First-principles data

| formula | symmetry | case | functional | remark | result |
|---|---|---|---|---|---|
| Pt2PdAl | P4/mbm | neutral Pt-on-Pd antisite, 32-atom cell | DFT (r2SCAN) | - | density of states within about 0.4 eV of the Fermi level 0.586 states/eV per atom |
| Ba<sub>6</sub>In<sub>2</sub>O | P2<sub>1</sub>/c | neutral point defect v<sub>Ba</sub> (site 2 of 3), 36-atom cell, from the pure elements | DFT (r2SCAN) | - | formation energy 0.88 eV |
| Mg2NiS3O | Amm2 | - | PBEsol+DMFT | - | largest lasting moment of a d shell in the paramagnet 0.071 μB; largest instantaneous moment of a d shell 1.084 μB; mass enhancement of the quasiparticles 1.112 |
| Nb<sub>2</sub>CrRuN<sub>2</sub> (110) | P4mm | 8.5 Å film | hybrid DFT (HSE06) | - | density of states within about 0.2 eV of the Fermi level 0.464 states/eV per atom |
| Ca<sub>3</sub>Ag<sub>2</sub>Ge<sub>4</sub> (010) | C2/m | 6.5 Å film | BEEF-vdW | doubtful: it includes the strain energy of another functional's geometry | surface energy 0.74 J/m² |
| Cd<sub>6</sub>S<sub>5</sub>Se | P1 | point defect As<sub>S</sub> (site 2 of 3), 1 in 15 | DFT (r2SCAN) | - | lattice constant a 5.967 Å; lattice constant b 7.209 Å; lattice constant c 8.389 Å; mean distance from the doped site to its 4 nearest neighbours 2.619 Å; change in volume per atom 0.643 % |
| In2Al3P2Sb3 | Cm | neutral In vacancy (next to 4 P), 30-atom cell | DFT (r2SCAN) | doubtful: the moment doesn't fit the electron count, so bands are partly filled on this k-mesh | net spin moment of the cell 1.224 μB; largest spin moment on one atom 0.302 μB |
| TiPt<sub>3</sub>Se<sub>8</sub> | P-3m1 | neutral point defect Se<sub>Pt</sub> (site 2 of 2), 36-atom cell | r²SCAN+D3(BJ) | - | density of states within about 0.4 eV of the Fermi level 0.236 states/eV per atom |
| NiCuSn6 | R-3 | - | DFT (r2SCAN) | doubtful | density of states within about 0.2 eV of the Fermi level 0.350 states/eV per atom |
| HgZn<sub>3</sub>Te<sub>4</sub> | P1 | point defect Sb<sub>Te</sub> (site 4 of 4), 1 in 16 | DFT-LDA | doubtful: it includes the strain energy of another functional's geometry | substitution energy 1.19 eV |
| Zr<sub>3</sub>InC | C2/m | - | PET-MAD-S 1.6 (machine-learned potential) | - | volume 19.3 Å³ per atom |
| Y<sub>9</sub>In<sub>3</sub>O<sub>2</sub> | P-3m1 | point defect Cd<sub>In</sub> (site 1 of 2), 1 in 6 | DFT-LDA | doubtful: it includes the strain energy of another functional's geometry | substitution energy 0.61 eV |